Formula  Space group  Method  CIE 1976 lightness  CIELAB red-green coordinate a*  b*  Chroma C*
LaMg10Pd2  Fmmm  DFT (r2SCAN)  87  -1  7  7